Ti3MoRuCo in P4mm, +1% biaxial strain in the (001) plane, other dimensions held | MACE-MPA-0 (machine-learned potential) | energy relative to the unstrained cell: 3.769 meV/atom | mean in-plane stress, positive in tension: 4.052 GPa
KLaHf2O6 in #123 | MACE-MPA-0 (machine-learned potential) | lowest optical phonon at the zone centre (negative if imaginary): -68.71 cm⁻¹